Calculations on the reaction Al(CH3CH(CH2)CH3)3* → Al(CH3CH(CH2)CH3)2* + CH3CH(CH2)CH3* on Al-terminated RuAl(100) precovered with 1.2 chd per nm² (1.61 nm² cell, chd: 1,3-cyclohexadiene) with harmonic transition-state theory on r2SCAN+rVV10//rev-vdW-DF2 (remark: the same calculation in rev-vdW-DF2 missed its lab check on clean surfaces' barriers; the path may rise further; any barrier to entering the layer is left out; only an estimate, as no saddle converged; may be too fast, as any rise to the separated fragments isn't counted) yield a log10 of the reaction probability per collision from the gas (300 °C, if the layer doesn't block it) of 0.0. Calculations on an O vacancy (charge 0; 2.1 Å into the amorphous Al2O3 from the interface; nearest its centre are Al at 1.5 Å, Al at 1.5 Å and O at 2.6 Å) in a stack of bilayer of a-Al2O3 on top of a-In3GaZn2O8 with PBEsol on HSE06 geometries (remark: atoms' shifts narrowly missed their lab check; one small model of the interface) yield an initial-state Al 2p binding-energy shift caused by the defect (one atom 1.5 Å from the defect's centre, the lower in value of 2 sorts there) of 0.43 eV, an initial-state Al 2p binding-energy shift caused by the defect (one atom 1.5 Å from the defect's centre, the higher in value of 2 sorts there) of 0.50 eV, an initial-state O 1s binding-energy shift caused by the defect (one atom 2.6 Å from the defect's centre, the lower in value of 2 sorts there) of 0.06 eV, an initial-state O 1s binding-energy shift caused by the defect (one atom 2.6 Å from the defect's centre, the higher in value of 2 sorts there) of 0.25 eV, an initial-state O 1s binding-energy shift caused by the defect (mean over 2 atoms 2.7 Å from the defect's centre) of -0.03 eV and an initial-state O 1s binding-energy shift caused by the defect (one atom 2.8 Å from the defect's centre) of -0.01 eV.